Computed values

When monoclinic Bi2MgHfO6 (P21/c, no. 14) is calculated with r2SCAN shifted to the HSE06 gap, the index of refraction along b at a wavelength of 589 nm is 2.40, the n(589 nm, E ⊥ ab) is 2.42 and the refractive index for 589 nm light polarised parallel to the a-axis is 2.45.

When BaInNbO5 (C2/c) is calculated with r2SCAN, the abs(CQ) for In is 75.9 MHz, the In NQR frequency ν_NQR (highest line) is 12.5 MHz, the zz component of the Nb electric-field-gradient tensor in its principal axis system is 2.59 ×10²¹ V/m², the Nb-site field-gradient asymmetry parameter is 0.10, the abs(CQ) for Nb is 20.1 MHz and the Nb NQR frequency ν_NQR (highest line) is 3.34 MHz.

When La4Mg3Fe (P4/mmm) is calculated with r2SCAN, the average Bader charge of La is 0.73 e, the average Bader charge of Mg is -0.53 e and the average Bader charge of Fe is -1.35 e.

When rhombohedral Sr3Lu4O9 (R3, no. 146) is calculated with HSE06, the calculated electronic band gap is 4.97 eV.

When tetragonal Sr2Pd3CuGa4 (P-4m2, no. 115) is calculated with r2SCAN (remark: metallic, and in good metals electrons carry most of the heat), the bulk modulus divided by modulus of rigidity is 4.30, the longitudinal sound velocity is 3.94 km/s, the transverse acoustic velocity is 1.66 km/s, the average sound speed v_avg is 1.88 km/s, the Debye temperature is 207 K and the minimum lattice thermal conductivity is 0.55 W m-1 K-1.

We ran r2SCAN on orthorhombic CaLaIrGa (Amm2, no. 38) and found that its optical absorption per unit volume of a small spherical particle in water between 400 and 700 nm is 18 μm²/μm³ and its optical absorption per unit volume of a small spherical particle in water between 700 and 1350 nm is 6.0 μm²/μm³.

When monoclinic Li2FeCr(PO4)2 (P21/m, no. 11) is calculated with r2SCAN+U, the average electron effective mass is 8.20 m0.

We ran r2SCAN on tetragonal BaZnAm2O5 (I4/mcm, no. 140) and found that its magnetic moment at the Am site is 5.35 Bohr magnetons.

We ran r2SCAN+rVV10 on monoclinic BaSr2GeI8 (P2/m, no. 10) and found that its avg. Bader vol. (Ba) is 29.7 Å^3, its avg. Bader vol. (Sr) is 20.8 Å^3, its avg. Bader vol. (Ge) is 19.7 Å^3 and its avg. Bader vol. (I) is 54.7 Å^3.

When C8H10Ag2N6O4S (C2/c) is calculated with r2SCAN+rVV10, the avg. Bader vol. (Ag) is 20.7 Å^3, the avg. Bader vol. (C) is 8.4 Å^3, the avg. Bader vol. (O) is 15.6 Å^3, the avg. Bader vol. (N) is 13.3 Å^3, the avg. Bader vol. (H) is 4.2 Å^3 and the avg. Bader vol. (S) is 3.5 Å^3.

When NaReF8 (P4/nmm) is calculated with r2SCAN, the avg. Bader vol. (Na) is 10.5 Å^3, the avg. Bader vol. (Re) is 7.5 Å^3 and the avg. Bader vol. (F) is 12.8 Å^3.

We ran r2SCAN+rVV10 on tetragonal CdZnSn2Sb4 (I-4, no. 82) and found that its incompressibility is 47 GPa.

When Pb2CrF6 (P-1) is calculated with r2SCAN+U shifted to the HSE06 gap, the zero-frequency electronic refractive index is 1.79, the high-frequency dielectric constant is 3.19, the refractive index at a wavelength of 589 nm is 1.82, the optical birefringence (λ → ∞) is 0.014, the birefringence (λ = 589 nm) is 0.016 and the Abbe no. is 38.

We ran r2SCAN+U on tetragonal BaFe4Sb2O12 (I4/m, no. 87) and found that its effective hole mass parallel to the ab plane is 5.3 m0 and its hole effective mass along [001] is 6.3 m0.

We ran r2SCAN on orthorhombic Ta4Ir5Ga (Pmmm, no. 47) and found that its orbital-resolved DOS at EF for Ta 5d (eV⁻¹ per Ta atom) is 0.91, its orbital-resolved DOS at EF for Ir 5d (eV⁻¹ per Ir atom) is 0.38, its orbital-resolved DOS at EF for Ga 4s (eV⁻¹ per Ga atom) is 0.021 and its orbital-resolved DOS at EF for Ga 4p (eV⁻¹ per Ga atom) is 0.20.

When monoclinic SrPt2Sn2 (C2/m, no. 12) is calculated with r2SCAN, the orbital-resolved DOS at EF for Sr 4d (eV⁻¹ per Sr atom) is 0.25, the orbital-resolved DOS at EF for Pt 5d (eV⁻¹ per Pt atom) is 0.21, the orbital-resolved DOS at EF for Sn 5s (eV⁻¹ per Sn atom) is 0.059 and the orbital-resolved DOS at EF for Sn 5p (eV⁻¹ per Sn atom) is 0.32.